r2SCAN+rVV10 predicts that the etch step (*N)3SiF + H(g) → (*N)2SiHF + *N• (H• breaking the Si-N back bond, from the Si side) on amorphous Si3N4 surface with 4.3 F/nm² and 4.3 NH/nm² (site Si initially bonded to F (1.58 Å), N (1.73 Å), N (1.77 Å) and N (1.80 Å), breaking the 1.80 Å bond, 1.16 nm² cell) (remark: its edge-sharing tetrahedra may be unusually reactive; one patch of a glass that a learned potential made; one site of one small amorphous model; the surface is metastable, as it has a lower form) has a final-state length of the newly formed Si–H bond of 1.46 Å.
r2SCAN+rVV10 on rev-vdW-DF2 geometries predicts that an ordered monolayer of the amine C12H27N (R-NH2 → RNH2*, R = dodecyl) on pristine RuO2(110) (grafting density 5.1 molecules/nm², 2 per simulation cell) (remark: this kind of calculation missed its lab check; r2SCAN+rVV10's magnetism here may be an artefact; such changes were mostly too negative; not every molecule is bonded to the surface; without spin, though the layer may be magnetic) has a work function change upon coating of -1.42 eV.
r2SCAN gives an O atom (bonded to 2 In and 1 Ga; to 3 In and 1 Ga without the defect; 3.80 Å from the defect) at interstitial H (charge +1; as a hydroxyl; nearest metals In at 2.5 Å, In at 2.5 Å, In at 2.6 Å, In at 3.1 Å and Ga at 3.3 Å) in amorphous phase of In-Ga-Zn-O with 3:2:1 cation stoichiometry (remark: not checked against measurements; a learned potential made the glass; without the cell's charged background, about 0.2 eV higher per unit of positive charge; with the core hole its sign may differ) an initial-state O 1s core-level shift (CLS) from the mean O binding energy in the defect-free film of 0.41 eV and an initial-state chemical shift of the O 1s XPS binding energy from the same atom's defect-free value of 0.11 eV.
RPBE ΔSCF on r2SCAN+rVV10 geometries gives a C atom (bonded to 2 H, C and Zn, and to Ni of the surface) of intact adsorbed ZnEt2 on bare NiSi(010), in the setting Pnma, whose b is the shortest axis (coverage 0.44 per nm²) (remark: its lab check passed, but had no case like this; the thin slab distorts; the surface is metastable, as it has a lower form; at best metastable, as a reacted form is lower) a C 1s binding energy (referenced to the Fermi level, calibrated to one measured line) of 283.57 eV.
r2SCAN on r2SCAN+rVV10 geometries predicts that a free-standing wurtzite (P6_3mc) ZnO(0001) slab with 7 cation layers (2×2 cell, with 2 × (OH⁻ added on the positive face and H⁺ added on the negative face), doped with 1 Ga for Zn and 1 N for O per 36 Å² cell, dopants in the middle layers) (remark: not checked against measurements; sensitive to the arrangement of H; its sign can depend on which middle layer the dopants took) has a ΔE_vac(doped) − ΔE_vac(undoped) with ΔE_vac taken as positive minus negative polar face of -0.23 eV.
r2SCAN predicts that an O atom (bonded to 1 In and 3 Zn; 3.38 Å from the defect) at an O vacancy holding one H (charge -1; as H on metal; the missing O was bonded to 1 In, 1 Ga and 1 Zn; nearest metals Zn at 1.7 Å, Ga at 1.7 Å, In at 2.3 Å, In at 2.8 Å and Zn at 3.2 Å) in amorphous phase of In-Ga-Zn-O with 2:1:3 cation stoichiometry (remark: not checked against measurements; a learned potential made the glass; it may ionize in a larger cell; metals trap two of the electrons, and in HSE06 such forms are almost never as stable as charge +1; without the cell's charged background, about 0.2 eV higher per unit of positive charge; with the core hole its sign may differ) has an initial-state O 1s core-level shift (CLS) from the mean O binding energy in the defect-free film of -0.05 eV and an initial-state chemical shift of the O 1s XPS binding energy from the same atom's defect-free value of -0.22 eV.
r2SCAN+rVV10 gives a shorted capacitor of polar (Pca21) Hf0.5Zr0.5O2 (001) on Ti-ended TiN(111) and under Al(111) (8 cation planes thick, ordered alloy, rock-salt TiN and fcc Al strained to fit the film, abrupt single-domain model, polarization counted from cubic fluorite, polarized toward the top interface, at the interface that the polarization points toward) (remark: not checked against measurements; the top electrode is strained by up to 6.9%; an electrode reconstructed) an areal density of O(film)–Al(electrode) contacts of 7.6 per nm², a minimum distance between O in the film and Al in the electrode of 1.88 Å, an average O(film)–Al(electrode) contact distance of 1.89 Å, an areal density of Hf(film)–Al(electrode) contacts of 15.1 per nm², a minimum distance between Hf in the film and Al in the electrode of 2.91 Å and an average Hf(film)–Al(electrode) contact distance of 3.07 Å.
HSE06 predicts that N-on-O substitution near the SiO2/polar Al0.25Ga0.75N interfaces (5.6 Å into the amorphous SiO2 from interface 1, the metal face, (0001), of Al0.25Ga0.75N against SiO2, at a site bonded to 2 Si, Fermi level at the VBM of Al0.25Ga0.75N, against N2 molecules and O2 molecules) (remark: one site in one model; not checked against measurements) has a ΔEf, charge state +1 of 4.63 eV, a ΔEf, charge state 0 of 5.06 eV and a ΔEf, charge state -1 of 7.60 eV.
r2SCAN+rVV10 predicts that a C atom (bonded to O and 2 C) of intact adsorbed acetylacetone (enol) on La2O3(0001) (hexagonal, hydroxylated, 10.0 OH/nm²) (adsorbate coverage of 0.83 per nm²) (remark: one of several forms of this termination; the surface is metastable, as it has a lower form; at best metastable, as a reacted form is lower; a bond of the surface opens) has a d_C-O of 1.31 Å, a shortest C–C bond length of 1.37 Å, a longest C–C bond length of 1.51 Å and a vertical position with respect to the top non-H surface atom prior to adsorption of 1.3 Å.
PW6B95-D3(BJ)//ωB97X-D3(BJ) gives the formation of Mo(CH2CHCHCH2)2(C2H5)I from Mo(CH2CHCHCH2)2 and CH3CH2I by gas-phase oxidative addition (remark: the same calculation in ωB97M-V missed its lab check on activation energies; backside and radical paths weren't searched) an activation enthalpy ΔH‡ at 298 K for the singlet pathway from isolated reactants of -5.9 kJ mol⁻¹.
rev-vdW-DF2//r2SCAN+rVV10 predicts that pristine rutile GeO2(110) after substitution of 2 Cl for each of 1.9 O/nm² (A = 1.07 nm² per surface cell) (remark: sensitive to the slab's thickness) has a vacuum-level shift ΔE_vac from the unmodified surface, with the slab-interior potential as reference of 0.02 eV.
r2SCAN gives an O atom (bonded to 1 In and 2 Ga at 1.85 to 2.23 Å) in amorphous phase of In-Ga-Zn-O with 2:3:1 cation stoichiometry (pristine structure from quench run 4) (remark: such values missed their lab check; a learned potential made the glass) a ¹⁷O QCC (C_Q) of 4.56 MHz and a quadrupolar asymmetry of 0.69.
HSE06 gives a dangling O bond (one Si back-bond) in the near-interface region of SiO2 on Si(111) (4.2 Å inside amorphous SiO2 from interface 1, EF set at EV of Si, exchange with H2 molecules) (remark: one site in one model; the defect moves or rebonds away from this site; its rebonding leaves an atom further out short of a bond; not checked against measurements) a defect formation energy at charge 0, measured from the H-passivated configuration of the site of 0.47 eV.
rev-vdW-DF2 gives the band of the bend of OH bonded to two Zn (the higher in wavenumber of 2 such; one mode per cell) at the reacting site after the step O-H* + O-AlMe2* → (O)2AlMe* + CH4 (earlier: AlMe3 monomer binds at O-H and loses Me as CH4) on amorphous InGaZnO4 slab bearing 6.9 OH per square nanometer of surface (A_cell = 1.2 nm²) (remark: such values missed their lab check in r2SCAN+rVV10; one small patch, and a learned potential made the glass; the product may have lower forms) a ν̃_harm of 897 cm⁻¹.
RPBE//r2SCAN+rVV10 gives Ge(111), with one H on each top Ge atom, after adsorbing 21.7 O per nm² (1.25 nm² cell) (remark: a rebuilt layer, which a real surface needn't reach; r2SCAN+rVV10 missed its lab check on level shifts) a vacuum-level shift ΔE_vac from the unmodified surface, with the slab-interior potential as reference of 1.34 eV.
HSE06-D3(BJ)//r2SCAN+rVV10 gives the reaction (O)2ZrCl2* + H2O → (O)2ZrCl(OH)* + HCl (co-reactant's ligand exchange; following O-H* + ZrCl4 → O-ZrCl3* + HCl and then O-H* + O-ZrCl3* → (O)2ZrCl2* + HCl; the grafted Zr is bonded to two O and one OH of the surface) on a-SiO2 slab with a surface OH concentration of 4.1 per nm² (lateral cell size 1.45 nm²) (remark: not checked against measurements; includes a rearrangement of the surface; one patch of a glass that a learned potential made) an energy change on reactant adsorption (adsorbed minus separated) of -1.04 eV.
PBE0-D3(BJ)/SMD//B3LYP-D4 gives In–O bond cleavage in InCl2(H2O)-OIn(OH)2(H2O) (a cluster model of In2O3) by HF together with H3O⁺ in aqueous solution (explicit solvation by 3 extra waters, 1 molar etchant in preassociated form, bond from metal to entering group formed first) (remark: this method missed its lab check; the change with temperature is unreliable; the metal has fewer neighbors than in many solids, so may react far more easily than its film; the metal may hold too few waters; ωB97M-V's barriers on metals are below measured ones; forms with a further bridge, which can be much lower, were left out) a log10(k_Eyring/s⁻¹) per bond at 80 °C with 1 mol/L pre-associated etchant of 7.2.
r2SCAN on HSE06 geometries gives a substitutional Ca impurity at the Hf site next to a substitutional Si impurity at the Hf site (Ca_Hf–Si_Hf) in baddeleyite-type hafnium dioxide (charge -1, spin 1/2, about C1 symmetry, nucleus: O with 1 Si at 1.73 Å, 1 Hf at 2.24 Å and 1 Ca at 2.78 Å, with the most spin) (remark: this charge is never the stable one) a ¹⁷O CQ of 7.76 MHz and a spin density integrated over the atom's Voronoi cell of 0.477 electrons.
optB88-vdW//rev-vdW-DF2 predicts that the reaction Mo(C6H6)* → Mo(cyclo[CCHCHCHCHCH])* + H* on Si-terminated Mo5Si3(110) (remark: the same calculation in rev-vdW-DF2 missed its lab check) has an energy barrier for the surface reaction from the adsorbed initial state of 1.73 eV.
LAK on r2SCAN geometries gives a Zn atom (bonded to 4 O; 1.96 Å from the defect) at an O vacancy (charge +2; the missing O was bonded to 4 Zn; nearest metals Zn at 2.0 Å, Zn at 2.2 Å, Zn at 2.6 Å, Zn at 2.9 Å and Zn at 3.3 Å) in amorphous Ga-Zn-O with Ga:Zn = 1:5 (remark: such values missed their lab check; a learned potential made the glass) a ⁶⁷Zn C_Q of -14.4 MHz.
r2SCAN+rVV10 predicts that polar Pca2₁ HfO2 with cation-site fractions of 3.12% Sr and 6.25% Ta (zero stress, single Hf29Ta2SrO64 SQS cell, homogeneous polarization switching with polar and spacer layers interchanged) (remark: not checked against measurements) has an energy of the switched state referenced to the as-built state, dopants staying on the same sites of -0.2 meV per formula unit and a spontaneous polarization Ps (half the switched charge along c) of 53.9 μC/cm2.
harmonic transition-state theory on rev-vdW-DF2 predicts that Al(CH3)3(a) → Al(CH3)2(a) + CH3(a) on the platinum (111) surface (remark: this method missed its lab check on barriers; a reactant or product has no intact minimum; further bonds break past the saddle) has a log10 γ at 300 °C, γ = reaction probability per gas-surface collision of 0.0.
PBEsol ΔSCF on r2SCAN+rVV10 geometries predicts that an N atom (in H3N2; bonded to 2 H and N, and to Ti of the surface) of the adsorbed product of the step N2H4 → NHNH2* + H* (N2H4 dissociates at a bond to H) on bare (110)-oriented surface of rutile-structured TiO2 (adsorbate coverage of 0.87 per nm²) (remark: not checked against measurements; the product may have lower forms) has a N 1s core-level shift with respect to N bound to 2 H and another N in gaseous N2H4 of 0.37 eV.
HSE06 ΔSCF on r2SCAN+rVV10 geometries predicts that an O atom (bonded to C and Al; accepting 2 H bonds from O) of intact adsorbed AlMe2(OiPr) on 4H-SiC(0001) surface with one OH bonded to each topmost Si atom (adsorbate coverage of 1.02 per nm²) (remark: not checked against measurements; an idealized termination) has an O 1s CLS vs. the central O of C–O–Al in gaseous Me2AlOiPr of -0.64 eV.
HISS gives a substitutional Ge impurity at the Hf site (Ge_Hf) in ordered Hf0.5Zr0.5O2 (Pc, no. 7) (total magnetic moment 1 μB for q = +1 and 0 μB for q = 0) (remark: the carrier changes its orbital on the way; the host also self-traps holes; from an extrapolated curve; such barriers missed their lab check, and real ones can be far lower) a hole capture barrier Eb (classical, CCD, initial charge state q = 0) of 0.03 eV.
optB88-vdW//rev-vdW-DF2 gives the reaction ScCp2Cl* → ScCpCl* + (Cp)* on Al/Sc-terminated Al3Sc(111) precovered with 5.4 C2H5 per nm² (lateral cell area: 2.03 nm²) (remark: the same calculation in rev-vdW-DF2 missed its lab check on clean surfaces' barriers; the layer rearranges into a higher form than its reference, and a lower one may exist; it binds differently on the clean surface; DFT didn't follow the whole path; the clean surface's value is doubtful) a transition-state energy relative to that on the clean surface, both referenced to the gas phase of 3.12 eV.
PBEsol on rescaled r2SCAN geometries predicts that interstitial B (B_i) diffusion in moly disilicide (I4/mmm, no. 139) (remark: not checked against measurements) has a classical energy barrier to three-dimensional migration (no ZPE) of 2.67 eV and a 3D diffusion barrier with r2SCAN zero-point correction of 2.63 eV.
HSE06-D3(BJ) on r2SCAN+rVV10 geometries gives a 4-layer stack of GaSe in AbbA CaaC AccA CaaC stacking (sites lettered from the bottom, anions in capitals) (remark: not checked against measurements) an electrostatic potential offset between vacuum plateaus (top minus bottom) of 14.3 mV and an out-of-plane 2D polarization (positive upward) of 0.127 pC/m.
rev-vdW-DF2 + harmonic transition-state theory gives F migration toward the surface in the Si/Ti-terminated C54-TiSi2(131) slab (axes a < b < c, the most weakly bound atom of an adsorbed layer of 5.4 F atoms/nm² (4 per cell), with the others left on the surface, from its most stable site up to 2.15 Å deep to that on the surface) (remark: not checked against measurements; the saddle leads to a state with a displaced host atom) a common logarithm of the first-order rate constant (s⁻¹) at 200 °C of 10.7, a common logarithm of the first-order rate constant (s⁻¹) at 300 °C of 11.0 and a common logarithm of the first-order rate constant (s⁻¹) at 400 °C of 11.3.
harmonic transition-state theory on optB88-vdW//rev-vdW-DF2 predicts that the reaction cyclo[CH(O)CHCHCHCHCH]* → C6H6* + O* on Rh(100) (remark: the same calculation in rev-vdW-DF2 missed its lab check on barriers) has a decadic logarithm of the forward rate coefficient in s⁻¹ at 200 °C of 9.8, a decadic logarithm of the forward rate coefficient in s⁻¹ at 300 °C of 10.4, a decadic logarithm of the forward rate coefficient in s⁻¹ at 400 °C of 10.8 and a log10 of the site-normalized backward rate constant in s⁻¹ at unit coverages, 300 °C of -1.0.
ωB97M(2) with measured sublimation enthalpies predicts that the reaction Ru(chd)(CO)3(g) + O3(g) → Ru(s) + C6H6(g) + 3 CO2(g) + H2(g) (chd: 1,3-cyclohexadiene) (remark: the same calculation in ωB97M-V missed its lab check) has a ΔH_rxn(298 K) of -8.57 eV.
r2SCAN predicts that an O atom (bonded to 4 Zn; 3.30 Å from the defect) at an O vacancy (charge 0; the missing O was bonded to 2 Ga and 1 Zn; nearest metals Ga at 1.0 Å, Ga at 2.0 Å, Zn at 2.4 Å, Zn at 3.1 Å and Zn at 3.6 Å) in amorphous phase of In-Ga-Zn-O with 1:3:6 cation stoichiometry (remark: such values missed their lab check; a learned potential made the glass) has a ¹⁷O QCC (C_Q) of -0.89 MHz and a quadrupolar asymmetry of 0.34.